DFT results

Sn2SrPbO6 (P4mm)
functional: LDA
remark: doubtful: it includes the strain energy of another functional's geometry
formation energy: -2.2 eV per atom